Simulation summary

hafnium zirconium silicide HfZrSi2 (P21/m, No. 11), +1% biaxial strain in (001), no Poisson relaxation by DFT (PBE) -> mean NN distance 2.622 Å, shortest Zr–neighbor distance in the first coordination shell 2.742 Å, longest Zr–neighbour distance in the first coordination sphere 2.924 Å
HfSTe, 2D sheet, both in-plane lattice constants changed by +1.2% by DFT (PBEsol) -> mean NN distance 2.643 Å, geometric thickness (center to center of the outermost atoms) 3.156 Å, shortest Hf–neighbor distance in the first coordination shell 2.524 Å, longest Hf–neighbour distance in the first coordination sphere 2.524 Å
scandium indium nitride Sc2InN3 (C2/m, No. 12), sheared by +3% between the [001] and [010] axes by DFT (PBEsol) -> mean NN distance 2.228 Å, shortest N–neighbor distance in the first coordination shell 2.193 Å, longest N–neighbour distance in the first coordination sphere 2.326 Å
HfZrTiSe6, sheet, -2.4% biaxial strain in its plane by DFT (PBE) -> mean NN distance 2.612 Å, geometric thickness (center to center of the outermost atoms) 3.301 Å, shortest Hf–neighbor distance in the first coordination shell 2.639 Å, longest Hf–neighbour distance in the first coordination sphere 2.682 Å
SrTeO3 (P21/m), on the lattice of BaTeO3 by DFT (PBEsol) -> mean NN distance 2.040 Å, avg. NN distance at the Sr site (7 neighbors) 2.761 Å
TaNb2C3 (Immm), +4.5% shear strain between [010] and [100] by DFT (r2SCAN) -> mean NN distance 2.230 Å, shortest Nb–neighbor distance in the first coordination shell 2.239 Å, longest Nb–neighbour distance in the first coordination sphere 2.250 Å
AuAl2 intermetallic (Fm-3m, No. 225), in the unit cell of AuIn2 by DFT (PBEsol) -> mean NN distance 2.830 Å, avg. NN distance at the Al site (4 neighbors) 2.830 Å
molybdenum tin sulfide MoSnS4, 2D sheet by DFT (PBE) -> mean NN distance 2.452 Å, geometric thickness (center to center of the outermost atoms) 2.865 Å, unit cell dimension a 3.472 Å, b 6.509 Å, avg. NN distance at the Mo site (6 neighbors) 2.436 Å
SnSi3O8 (R3m), on the lattice of GeSi3O8 by DFT (PBEsol) -> mean NN distance 1.590 Å, avg. NN distance at the Sn site (4 neighbors) 1.831 Å
NaAg4Bi2 intermetallic (R-3m, No. 166), in the unit cell of NaAg4Sb2 by DFT (PBEsol) -> mean NN distance 2.868 Å, avg. NN distance at the Bi site (10 neighbors) 3.065 Å
LaAl4 intermetallic (I4/mmm, No. 139), in the unit cell of SrAl4 by DFT (PBEsol) -> mean NN distance 2.774 Å, avg. NN distance at the La site (16 neighbors) 3.469 Å
SnGe3Se3Te (Pm, No. 6), sheared by +3.6% between the [100] and [010] axes by rev-vdW-DF2 -> mean NN distance 2.631 Å, shortest Te–neighbor distance in the first coordination shell 2.787 Å, longest Te–neighbour distance in the first coordination sphere 3.374 Å
WMo (R3), -3.6% biaxial strain in the (10-10) plane, other dimensions held by DFT (r2SCAN) -> mean NN distance 2.525 Å, shortest W–neighbor distance in the first coordination shell 2.447 Å, longest W–neighbour distance in the first coordination sphere 3.082 Å
YSnSbS4, 2D sheet by DFT (r2SCAN) -> mean NN distance 2.747 Å, geometric thickness (center to center of the outermost atoms) 9.658 Å, unit cell dimension a 4.002 Å, avg. NN distance at the Y site (6 neighbors) 2.770 Å
ReO3-type MoO3 (Pm-3m, No. 221) by DFT (PBE) (remark: doubtful) -> mean NN distance 1.908 Å
CuInSSe (R3m), +1% uniaxial strain along [11-20], other dimensions held by DFT (PBE) -> mean NN distance 2.452 Å, shortest Se–neighbor distance in the first coordination shell 2.666 Å, longest Se–neighbour distance in the first coordination sphere 2.677 Å
Ag2BrI (C2/m, No. 12), sheared by +1.2% between the [010] and [100] axes by DFT (PBE) -> mean NN distance 2.891 Å, shortest I–neighbor distance in the first coordination shell 2.910 Å, longest I–neighbour distance in the first coordination sphere 3.162 Å
rubidium copper oxide Rb3CuO2 (P21/c, No. 14), sheared by +2.25% between the [100] and [010] axes by DFT (PBEsol) -> mean NN distance 2.291 Å, shortest Cu–neighbor distance in the first coordination shell 1.794 Å, longest Cu–neighbour distance in the first coordination sphere 1.798 Å
tantalum nitride TaN (P-62m, No. 189), -3% biaxial strain in (0001), no Poisson relaxation by DFT (PBEsol) -> mean NN distance 2.038 Å, shortest N–neighbor distance in the first coordination shell 2.000 Å, longest N–neighbour distance in the first coordination sphere 2.114 Å
SnSSe (P3m1, No. 156), in the unit cell of GeSSe by PBE+D3(BJ) -> mean NN distance 2.569 Å, avg. NN distance at the Sn site (6 neighbors) 2.584 Å
PtNi3Al4 (P4/mmm), +1.8% shear strain between [001] and [110] by DFT (r2SCAN) -> mean NN distance 2.485 Å, shortest Pt–neighbor distance in the first coordination shell 2.627 Å, longest Pt–neighbour distance in the first coordination sphere 3.121 Å
cadmium tin oxide CdSn5O6 (P4mm, No. 99), in the unit cell of MgSn5O6 by r2SCAN+D3(BJ) -> mean NN distance 2.203 Å, avg. NN distance at the Cd site (4 neighbors) 2.200 Å
MnFe2Pt4Ni5 intermetallic (Pmm2, No. 25), +2% biaxial strain in (100), no Poisson relaxation by DFT (LDA) -> mean NN distance 2.565 Å, shortest Fe–neighbor distance in the first coordination shell 2.525 Å, longest Fe–neighbour distance in the first coordination sphere 2.719 Å
zirconium vanadium tungsten selenide Zr2VWSe8, 2D sheet by DFT (PBEsol) (remark: not the ground state) -> mean NN distance 2.553 Å, geometric thickness (center to center of the outermost atoms) 3.325 Å, unit cell dimension a 7.016 Å, b 12.13 Å, avg. NN distance at the Se site (3 neighbors) 2.591 Å